Simulation summary

Gd dopant on the Hf site at the 180° (110) domain wall in orthorhombic Pca2_1 Hf<sub>0.5</sub>Zr<sub>0.5</sub>O<sub>2</sub>, with the tetragonal pattern reversed and the polar layers in register, cations ordered in planes that alternate along c, charge -1, defect at (0, 0, 0) of the non-polar parent's cell, one defect per 74 Å² of wall by r2SCAN+rVV10 (remark: not checked against measurements; uncorrected for its images' field, which can attract the wall) -> energy of attraction between the defect and the domain wall (negative if they repel) 0.051 eV, absolute value of the defect energy difference between the two domains 0.000 eV
Si in place of Hf paired with a vacancy of O at the 180° domain wall on (100) in polar orthorhombic (Pca21) Hf0.5Zr0.5O2, with the tetragonal pattern reversed and the polar layers in register, cations ordered in planes that alternate along c, charge 0, defect at (0, 0, 0) and (0.25, -0.25, 0.25) of the non-polar parent's cell, 3-fold O site, one defect per 51 Å² of wall by PBEsol on r2SCAN+rVV10 geometries (remark: not checked against measurements; the defect partly reverses its neighbours; the wall slides freely from some places) -> energy of attraction between the defect and the domain wall (negative if they repel) 0.360 eV